Calculated properties

When a free-standing (111) film of 5 cation layers cut from non-polar orthorhombic (Pbcn) HfO2 (indexed on a 4.9 × 5.7 × 5.2 Å cell, at -1.5% biaxial strain, bare) is calculated with r2SCAN+rVV10 (remark: not checked against measurements; the film left that phase as it relaxed, and what it became depends on the search), the excess stress per face along the cell's 7.04 Å edge (positive if tensile) is 1.33 N/m, the excess stress per face perpendicular to the cell's 7.04 Å edge (positive if tensile) is 3.34 N/m and the magnitude of the shear excess stress per face along the cell's 7.04 Å edge is 4.59 N/m.